First-principles data

Formula	Symmetry	Functional	Cell volume per atom [Å³ per atom]
CuPd₈Ge₂	Immm	r²SCAN	14.8